DFT results

* glassy GeS2, reaction Ge-S + H2S → Ge-SH + H-S of one molecule with one Ge-S bond, at one 2.15 Å bond picked for a low transition state, with the attacked Ge bonded to 3 S, and the leaving S to 2 Ge at an angle of 105° to the bond, in the product: r²SCAN+rVV10 (remark: a learned potential made the glass; the attacked bond doesn't fully break) Ge(attacked)–S(leaving) distance 2.40 angstrom, distance of the molecule's sulfur atom from the attacked germanium atom 2.18 angstrom, S(molecule)–H(transferred) distance 3.17 angstrom, interatomic distance between the departing S and the migrating H 1.36 angstrom